First-principles data

According to r2SCAN+rVV10, the (110) face of chalcopyrite magnesium silicon arsenide [#122] (8.4 Å thick layer) (remark: doubtful: it includes the strain energy of another functional's geometry) has a specific surface energy of 0.85 J/m^2. According to optB88-vdW, a 2D slab of Sn2ZrHfS8 [#6] (2-layer) has a calculated energy gap of 1.24 eV. At the GGA-PBEsol level, the (010) face of Ta3CN2 [#38] (18.3 Å thick layer) shows a nearest-neighbor distance averaged over all atoms of 2.064 Å, a film thickness (nucleus to nucleus) of 17.34 Å and a smallest interatomic separation of 1.976 Å. At the GGA-PBE level, a neutral Zr vacancy in Zr2TiN3 [I4/mmm] (30-atom cell, from the pure elements) shows a defect formation energy of 2.77 eV.